rutile-phase TiO2 with 1 substitutional Sn on the Ti sublattice per 8-formula-unit supercell, at zero stress / LDA (remark: not checked against measurements) / energy relative to 0.875 rutile TiO2 + 0.125 rutile SnO2: 43.6 meV per formula unit